DFT results

Calculations on SiGeO4 (space group P63mc, no. 186) with PBEsol0 yield a computed band gap of 6.97 eV.
In the lab, SiO2 (amorphous) shows an ionisation energy of 9.4 eV. With PBEsol, we obtain for the (0001) surface of alpha-quartz SiO2 (10.9 Å thin film) an IP of 8.35 eV.
Calculations on the (010) surface of Nb2S5 (space group Pmmn, no. 59) (7.5 Å thin film) with HSE06 (remark: doubtful: the step to a band edge, which was taken from another method's bands, may not hold here) yield an IP of 5.73 eV.
With MACE-MPA-0+D3(BJ) (machine-learned potential), we obtain for In6Ga2Se5S3 (space group P3m1, no. 156) a C44 of 10.76 GPa.
With HSEsol, we obtain for a (0001)-oriented film of Cu3Sn (≈8 Å thick, Sn → Ir substitution at the outermost Sn sites) a workfunction of 5.21 eV.
With r2SCAN, we obtain for a two-dimensional (2D) nanosheet of Al2TeS a length of lattice vector a of 3.836 Å, a mean distance to the closest neighbouring atom of 2.494 Å, a thickness between the outermost atoms of 4.870 Å and a mean nearest-neighbour (NN) distance of sulfur for a coordination number of 3 of 2.396 Å.
With PBEsol, we obtain for V substituting for Re in WReO6 (space group P4/mmm) (1 in 4) a length of lattice vector a of 3.776 Å, a c-axis lattice parameter of 7.555 Å, a mean dopant–neighbour distance over the 6 closest atoms of 1.883 Å and a ΔV_atom/V_atom of -0.850 %.
Calculations on the (110) surface of Ti4CN3 (space group P4/mmm) (6.3 Å film) with PBEsol yield an E_surf of 1.54 J m-2.
Calculations on the Pb_Ta defect in TaNbWP3 (space group P3m1, no. 156) (1 out of 4) with PBE yield a mean density of states in a window of roughly ±0.4 eV centred on EF of 0.444 states/eV per atom.
With LDA, we obtain for the Si_P defect (next to 2 B) in GaB2P3 (space group I-4m2, no. 119) (1 out of 15) (remark: doubtful: it includes the strain energy of another functional's geometry) an energy of substitution of 1.02 eV.
Calculations on In3Al2GaS3Se3 (space group Cm, no. 8) with LDA (remark: doubtful: it includes the strain energy of another functional's geometry) yield a formation energy from the elements of -0.61 eV atom⁻¹.
Calculations on the (110) surface of zinc-blende HfC (3.6 Å thin film) with PBEsol yield an IP of 3.82 eV.
Calculations on a two-dimensional (2D) nanosheet of In4TeSe2S (space group Pm, no. 6) (1L nanosheet) with PBE+D3(BJ) yield an electron effective mass m* of 0.20 m_0.
In the lab, CoFe (Pm-3m) shows an ordered moment of 2.9 μB (for Fe, ordered alloy, neutron diffraction and magnetometer). With BLYP, we obtain for CoFe (space group P3m1, no. 156) a mean density of states in a window of roughly ±0.4 eV centred on EF of 1.339 states/eV per atom, a degree of spin polarisation around EF of -13.10 % and a max. atomic spin moment ms of 2.257 μB.
Calculations on a two-dimensional (2D) nanosheet of Mo2WSeS5 with PBE (remark: doubtful: it includes the strain energy of another functional's geometry) yield a mixing energy relative to isostructural Mo3SeS5 and W3SeS5 sheets of -1.902 meV atom⁻¹.
Calculations on the (010) surface of Mn2FeCo (space group Immm, no. 71) (3.9 Å thin film) with PBEsol (remark: doubtful) yield a mean density of states in a window of roughly ±0.2 eV centred on EF of 1.466 states/eV per atom, a degree of spin polarisation around EF of -19.93 % and a max. atomic spin moment ms of 2.617 μB.